| Formula | Symmetry | System | Functional | Remark | Result | lab value |
|---|---|---|---|---|---|---|
| Ti | Fm-3m | - | LDA | - | incompressibility 122 GPa | Ti (phase not stated): bulk modulus 109 GPa (120 K) |
| InGaO3 | R3c | -1.5% biaxial strain in the (11-20) plane | PBE | - | a-axis length 5.286 angstrom; cell length c 13.83 angstrom; density 6.830 g/cm³; ⟨d$_{NN}$⟩ 1.990 angstrom; shortest O–neighbor distance in the first coordination shell 1.948 angstrom; longest O–neighbour distance in the first coordination sphere 2.284 angstrom | - |
| cubic barium titanate | Pm-3m, no. 221 | -0.5% [110] uniaxial strain | PW91+U | - | CBM effective mass 0.66 m_0 | BaTiO3 (P4mm): electron mass 6.5 m_e (n-type) |
| hexagonal manganese diboride | P6/mmm, no. 191 | - | PBE | not the ground state | net magnetic moment μ 0.60 Bohr magnetons per atom | saturation moment per atom 0.0633 μB (AlB2 type) |